Simulation summary

r²SCAN on HSE06 geometries predicts that Ca on Ga's site in beta-Ga2O3 in C2/m (charge 0, spin 1/2, on the Ga site with 6 O at a mean 2.00 Å, about C1 symmetry, nucleus: Ga with 6 O at 1.94 to 2.08 Å, 4.41 Å from the atom with the most spin) (remark: the isotropic part lacks core polarization; in a test radical the isotropic part was over 25% off the all-electron value) has a ⁶⁹Ga isotropic hyperfine coupling of -13.3 MHz and an anisotropic part (A∥ − a$_{iso}$)/2 of the ⁶⁹Ga hyperfine interaction of 0.78 MHz.
r²SCAN on HSE06 geometries predicts that Al on Ga's site next to Mn on Ga's site in wurtzite GaN in P63mc (charge -1, spin 5/2, about C1 symmetry, nucleus: Ga with 4 N at 1.90 to 1.96 Å, 3.2 Å from the atom with the most spin, mean of 2 alike) (remark: the isotropic part lacks core polarization; in a test radical the isotropic part was over 25% off the all-electron value) has a ⁶⁹Ga isotropic hyperfine coupling of 10.5 MHz and an anisotropic part (A∥ − a$_{iso}$)/2 of the ⁶⁹Ga hyperfine interaction of 0.54 MHz.
DD-PBE0 on HSE06 geometries predicts that Si on Ga's site next to a vacancy of As in zinc-blende GaAs in F-43m (charge +1, spin 1/2, about Cs symmetry, nucleus: Ga with 4 As at 2.44 to 2.49 Å, 4.04 Å from the atom with the most spin, mean of 2 alike) (remark: this charge is never the stable one; the isotropic part lacks core polarization) has a ⁶⁹Ga isotropic hyperfine coupling of 75.2 MHz and an anisotropic part (A∥ − a$_{iso}$)/2 of the ⁶⁹Ga hyperfine interaction of 7.94 MHz.